Crystal  Space group  Case  Theory  Remark  Specific surface energy [J m-2]  expt.
B27 titanium monosilicide  -  (1 0 0) facet, film thickness 6.5 Å  PET-OMAD-S (machine-learned potential)  -  2.50  -
CuAuInSb  P3m1, trigonal  (11-20) facet, film thickness 8.6 Å  LDA  doubtful: it includes the strain energy of another functional's geometry  0.96  -
ReSTe  F-43m, cubic  (0 0 1) facet, film thickness 10.2 Å  PET-OMAD-S (machine-learned potential)  -  0.55  -
rhombohedral Bi  R-3m  (10-11) surface, 7.5 Å film  BLYP  doubtful: it includes the strain energy of another functional's geometry  0.04  Bi (phase not stated): mean surface energy = 0.55 J/m² (523 K, approximate value)